{"compound": "(101) face of α-cristobalite (SiO₂) bearing 4.9 single silanols (≡Si–OH) per square nanometre", "system": "reaction O-SiH2(NHtBu)* + NH3 → O-SiH(NH2)(NHtBu)* + H2 (co-reactant's ligand exchange; following O-H* + SiH2(NHtBu)2 → O-SiH2(NHtBu)* + tBuNH2; the grafted Si is bonded to one O of the surface), 1.63 nm² cell", "method": "r2SCAN+rVV10", "TS bond length of the new Si-N bond [Å]": 1.87, "TS bond length of the new H-O bond [Å]": 1.52, "H–H separation in the transition state (bond formed in the reaction) [Å]": 0.87, "saddle-point distance R(N···H) of the bond broken in the reaction [Å]": 1.08, "saddle-point distance R(O···H) of the bond broken in the reaction [Å]": 1.38, "saddle-point distance R(Si···H) of the bond broken in the reaction [Å]": 1.82}